Computed values

- an O vacancy with added H near the interface of amorphous Al2O3 on β-Ga2O3(-201), 3.3 Å into the β-Ga2O3 from interface 1: HSE06 hybrid DFT (remark: one site in one model; the passivant doesn't stay bonded at the defect; this method missed its lab check) Fermi-level position of the +3/+1 charge-state crossover above the β-Ga2O3 VBM 2.20 eV
- oxygen vacancy near the a-SiO2/β-Ga2O3(010) interface, 0.4 Å into the amorphous SiO2 from interface 1, at a site bonded to 2 Ga + 1 Si: HISS (remark: one site in one model; not converged with the cell's size; the same calculation in HSE06 missed its lab check) Fermi-level position of the +2/0 charge-state crossover above the β-Ga2O3 VBM 3.79 eV